DFT results

Q: What does PET-OMAD-S (machine-learned potential) give for ScAlN2 (scandium aluminum nitride) in Cm (remark: doubtful: it relaxed to a cell whose proportions differ from the given one's by over 8%)?
A: The energy of mixing from AlN and ScN in the P63mc structure is 112.3 meV/atom.